Fe3Pt2Ni7 (P-4m2) by DFT-PBEsol → density of states within about 0.4 eV of the Fermi level 0.945 states/eV per atom, spin polarisation near the Fermi level -57.86 %, shear modulus (Hill average) 105.7 GPa, Young's modulus (Hill average) 275.4 GPa, elastic constant C11 324.4 GPa, elastic constant C12 187.2 GPa
Cu5Zn4In (P4/mmm) by r²SCAN+D3(BJ) → density of states within about 0.4 eV of the Fermi level 0.207 states/eV per atom
Mg2ScZn (I4/mmm), scandium-site tantalum, substitution level 1/10 by optB88-vdW → density of states within about 0.4 eV of the Fermi level 0.509 states/eV per atom
BaAgAlGe2 (I-4m2), neutral germanium-on-aluminum antisite, 25-atom simulation cell by hybrid DFT (HSE06) → density of states within about 0.4 eV of the Fermi level 0.265 states/eV per atom
MoCuAl4 (P4/mmm), V substituting for Mo, 1 in 4 by optB88-vdW → density of states within about 0.4 eV of the Fermi level 0.556 states/eV per atom, spin polarisation near the Fermi level 3.28 %, largest spin moment on one atom 1.129 μB
Fe4RuSi7 (Amm2), dopants far apart by SCAN → density of states within about 0.4 eV of the Fermi level 0.539 states/eV per atom
NbWCrN3 (Cm), neutral Cr vacancy, 24-atom cell by DFT (r2SCAN) → density of states within about 0.4 eV of the Fermi level 0.165 states/eV per atom, spin polarisation near the Fermi level 34.43 %, net spin moment of the cell 2.128 μB, largest spin moment on one atom 3.123 μB
Sc3CAs (Cmcm), scandium-site lanthanum (14-fold site), with 8.33% lanthanum by optPBE-vdW → density of states within about 0.4 eV of the Fermi level 0.808 states/eV per atom
Zr2Ni12Si7 (P-3) by HSEsol → density of states within about 0.4 eV of the Fermi level 0.340 states/eV per atom
Mg3NbIr4 (P4/mmm) by DFT (r2SCAN) → density of states within about 0.4 eV of the Fermi level 0.250 states/eV per atom
Hf2Nb2TiC5 (R3m) by rMS-RPBEl → density of states within about 0.4 eV of the Fermi level 0.277 states/eV per atom
Si11C3 (Cm), neutral vacancy on the silicon sublattice (site 6 of 11), 42-atom simulation cell by GFN1-xTB (tight binding) (remark: doubtful: a label or description may not fit the structure that was computed) → density of states within about 0.4 eV of the Fermi level 0.164 states/eV per atom
Ca2IrPt3Si4 (C222), calcium-site zirconium, substitution level 1/6 by hybrid DFT (HSE06) → density of states within about 0.4 eV of the Fermi level 0.268 states/eV per atom
Zr2Ti2CrN5 (R3m), neutral vacancy on the titanium sublattice (site 1 of 2), 40-atom simulation cell by DFT (r2SCAN) → density of states within about 0.4 eV of the Fermi level 0.294 states/eV per atom, spin polarisation near the Fermi level -5.45 %, net spin moment of the cell 10.44 μB, largest spin moment on one atom 2.496 μB
IrCo3Si2 (Pmc21), neutral O interstitial, 24-atom cell by DFT (r2SCAN) → density of states within about 0.4 eV of the Fermi level 0.564 states/eV per atom, spin polarisation near the Fermi level -27.90 %, net spin moment of the cell 10.36 μB, largest spin moment on one atom 1.378 μB
RhAl5 (I4/mcm), aluminum-site germanium (2-fold site), substitution level 1/20 by hybrid DFT (HSE06) → density of states within about 0.4 eV of the Fermi level 0.213 states/eV per atom
Sr3Ag2Ga7 (C2/m) by r²SCAN+SOC → density of states within about 0.4 eV of the Fermi level 0.358 states/eV per atom
HfTi3C2N2 (Pmmm) by WC → density of states within about 0.4 eV of the Fermi level 0.306 states/eV per atom
La2Ni4AgP3 (P-4m2), neutral silver-on-nickel antisite (site 1 of 3), 30-atom simulation cell by DFT (r2SCAN) → density of states within about 0.4 eV of the Fermi level 0.479 states/eV per atom
MnAl (Pm-3m), manganese-site germanium, substitution level 1/16 by DFT-PBEsol → density of states within about 0.4 eV of the Fermi level 0.984 states/eV per atom, spin polarisation near the Fermi level -67.08 %, net spin moment of the cell 26.14 μB, largest spin moment on one atom 2.311 μB
YPd2Al (P6_3/mmc), aluminum-site silicon, substitution level 1/8 by r²SCAN+rVV10 → density of states within about 0.4 eV of the Fermi level 0.509 states/eV per atom
Au2CuAlTe4 (I-42m) by SCAN+rVV10 → density of states within about 0.4 eV of the Fermi level 0.475 states/eV per atom
GdAl3C3 (P6_3/mmc) by DFT (r2SCAN) → density of states within about 0.4 eV of the Fermi level 0.043 states/eV per atom, spin polarisation near the Fermi level 68.28 %, largest spin moment on one atom 6.991 μB
CoPdSi (P4/nmm), neutral Pd vacancy, 24-atom cell by hybrid DFT (HSE06) → density of states within about 0.4 eV of the Fermi level 0.426 states/eV per atom
φ-AgIn2 (I4/mcm), Ni substituting for Ag, 1 in 8 by DFT (r2SCAN) → density of states within about 0.4 eV of the Fermi level 0.375 states/eV per atom
Sr2FeNbO6 (Fm-3m) by DFT-PBEsol → density of states within about 0.4 eV of the Fermi level 0.304 states/eV per atom, spin polarisation near the Fermi level -92.34 %, largest spin moment on one atom 0.872 μB
Lu8CNO6 (Fm-3m) by hybrid DFT (HSE06) → density of states within about 0.4 eV of the Fermi level 0.225 states/eV per atom, shear modulus (Hill average) 116.5 GPa, Young's modulus (Hill average) 282.6 GPa, highest zone-centre vibration of the computed cell 547.5 cm⁻¹, energy of mixing from Lu4NO3 and Lu4CO3 in the Pm-3m structure -4.231 meV/atom, Poisson's ratio (Hill average) 0.213
CdSn6ZnO8 (Pm), neutral vacancy on the tin sublattice (site 6 of 6), 32-atom simulation cell by r²SCAN+D3(BJ) → density of states within about 0.4 eV of the Fermi level 0.128 states/eV per atom
Au5In6Sb4 (P1) by DFT (r2SCAN) → density of states within about 0.4 eV of the Fermi level 0.361 states/eV per atom
PdCuSn4 (Fmmm) by DFT (r2SCAN) → density of states within about 0.4 eV of the Fermi level 0.384 states/eV per atom
V3Mo4 (R-3), molybdenum-site hafnium (next to 2 Mo and 6 V), substitution level 1/16 by DFT (r2SCAN) → density of states within about 0.4 eV of the Fermi level 0.802 states/eV per atom
PtPdNi2Si2 (P4mm), neutral nickel-on-platinum antisite, 24-atom simulation cell by LAK → density of states within about 0.4 eV of the Fermi level 0.198 states/eV per atom